First-principles data

With DFT (r2SCAN), we obtain for Mn2Te3 (space group P-31c) a self-consistent anisotropy field in r2SCAN of 11.8 T, a self-consistent magnetic hardness κ in r2SCAN of 2.91, a self-consistent bound on the energy product in r2SCAN of 97 kJ/m³ and a magnetisation μ0M in r2SCAN of 0.70 T.
With DFT (r2SCAN), we obtain for YFeOs (space group Imma) a self-consistent anisotropy field in r2SCAN of 30.5 T, a self-consistent magnetic hardness κ in r2SCAN of 5.24, a self-consistent bound on the energy product in r2SCAN of 61 kJ/m³ and a magnetisation μ0M in r2SCAN of 0.55 T.
With DFT (r2SCAN), we obtain for the hafnium iron phosphide HfFe4P2 (space group P42/mnm, #136) a self-consistent anisotropy field in r2SCAN of 1.6 T, a self-consistent magnetic hardness κ in r2SCAN of 0.80, a self-consistent bound on the energy product in r2SCAN of 291 kJ/m³ and a magnetisation μ0M in r2SCAN of 1.21 T.
With DFT (r2SCAN), we obtain for the iron antimonide Fe3Sb (space group P63/mmc, #194) a self-consistent anisotropy field in r2SCAN of 2.4 T, a self-consistent magnetic hardness κ in r2SCAN of 0.85, a self-consistent bound on the energy product in r2SCAN of 539 kJ/m³ and a magnetisation μ0M in r2SCAN of 1.65 T.